PBEsol predicts that orthorhombic TaV2C (Cmcm, #63) has a Θ_D (elastic) of 574.0 K.

PBEsol gives trigonal ordered Ga0.75Al0.25As0.25Sb0.75 (P3m1, #156) a Θ_D (elastic) of 269.0 K.

PBEsol gives LaPdGaZn (R3m) a Θ_D (elastic) of 230.9 K.

PBEsol gives tetragonal BeCd3Se4 (I-42m, #121) a Θ_D (elastic) of 223.7 K.